Simulation summary

| Crystal | Space group | Case | Method | Remark | Result |
|---|---|---|---|---|---|
| ordered CdSe0.5Te0.5 | Pmm2, no. 25 | neutral point defect V_Cd (site 3 of 6), 24-atom cell, from the pure elements | MS0 | doubtful: it includes the strain energy of another functional's geometry | formation energy E_f 2.4 eV |
| Ca3CrN3 | Cmcm, no. 63 | (001)-oriented surface, 7.5 Å film | r2SCAN | - | nearest-neighbor distance averaged over all atoms 2.036 angstrom; film thickness t from the outermost nuclear positions 4.994 angstrom; shortest interatomic distance d_min 1.736 angstrom |
| Mn5Si3-type Si3Y5 | - | - | LDA | - | DOS within ~0.4 eV of EF 0.699 states/eV per atom |
| AuCa4N2Sn | Amm2, no. 38 | - | HSE06 | - | DOS within ~0.2 eV of EF 0.177 states/eV per atom |